{"formula": "Nb2TeO8", "sg": "C2/m, monoclinic", "xc": "DFT (r2SCAN)", "electronic part of the relative permittivity (ε_el)": 4.00, "ε_0 − ε_∞": 9.28, "real part of the refractive index": 2.00, "n_max − n_min": 0.263, "below-gap reflectance": 0.111, "electronic polarisability [Å³ per formula unit]": 18.6}
{"formula": "CaY2O4", "sg": "Cmcm, orthorhombic", "case": "temperature: 300 K", "xc": "DFT (r2SCAN)", "frequency below which phonons contribute 50% of κ_L [cm-1]": 89, "frequency below which phonons contribute 90% of κ_L [cm-1]": 243}
{"formula": "ZrGa2", "sg": "Cmmm, orthorhombic", "xc": "DFT (r2SCAN)", "superconducting T_c for a Coulomb pseudopotential of 0.10 [K]": 0.11, "superconducting T_c for a Coulomb pseudopotential of 0.16 [K]": 0.00}
{"formula": "cubic BAs", "sg": "F-43m, cubic", "xc": "DFT (r2SCAN)", "Fröhlich-model mass m* of valence-band holes [m_0]": 0.34, "Fröhlich effective mass for electrons [m_0]": 0.33}
{"formula": "(UO2)2(C2O4)(OH)2·2H2O", "sg": "P-1", "case": "holes", "xc": "r²SCAN with spin–orbit coupling", "absolute Seebeck coefficient S(T = 900 K) at doping level N = 1e+18 cm⁻³ [μV K⁻¹]": 770, "absolute Seebeck coefficient S(T = 900 K) at doping level N = 1e+19 cm⁻³ [μV K⁻¹]": 572, "absolute Seebeck coefficient S(T = 900 K) at doping level N = 1e+20 cm⁻³ [μV K⁻¹]": 373, "absolute Seebeck coefficient S(T = 900 K) at doping level N = 1e+21 cm⁻³ [μV K⁻¹]": 170}
{"formula": "Ca2In2O5", "sg": "Ima2, orthorhombic", "case": "positive charge carriers (holes)", "xc": "r²SCAN with spin–orbit coupling", "absolute Seebeck coefficient S(T = 300 K) at doping level N = 1e+18 cm⁻³ [μV K⁻¹]": 560, "absolute Seebeck coefficient S(T = 300 K) at doping level N = 1e+19 cm⁻³ [μV K⁻¹]": 362, "absolute Seebeck coefficient S(T = 300 K) at doping level N = 1e+20 cm⁻³ [μV K⁻¹]": 165, "absolute Seebeck coefficient S(T = 300 K) at doping level N = 1e+21 cm⁻³ [μV K⁻¹]": 24}
{"formula": "RbB3O5", "sg": "P212121, orthorhombic", "xc": "DFT (r2SCAN)", "k²_max (thickness-shear mode) [%]": 3.1, "maximum e_31,f [C m⁻²]": 0.33, "max. energy harvesting FoM [GPa]": 2.5}
{"formula": "Sr(PF6)F", "sg": "P-1", "xc": "DFT (r2SCAN)", "nearest-neighbour P–F distance [Å]": 1.59, "nearest-neighbour Sr–F distance [Å]": 2.41}